DFT results

crystal; system; theory; remark; gas-phase ΔE_el part of the activation Gibbs energy at 25 °C [kJ mol⁻¹]; continuum solvation contribution to ΔG‡ at 25 °C [kJ mol⁻¹]; vibrational zero-point term in the activation Gibbs energy at T = 25 °C [kJ mol⁻¹]; thermal enthalpy contribution to ΔG‡ at 25 °C [kJ mol⁻¹]; contribution of the entropy of activation to ΔG‡ at 25 °C (−TΔS‡) [kJ mol⁻¹]
aqueous cleavage of the Si-O bond of SiF2-O in the ring SiF2O(SiH2O)4 (a cluster model of SiO2) by OH⁻; 3 further explicit waters, etchant at 1 mol/L, associative path; ωB97M-V/SMD//B3LYP-D4; this method missed its lab check; 50.4; 23.8; -6.6; -1.5; 0.3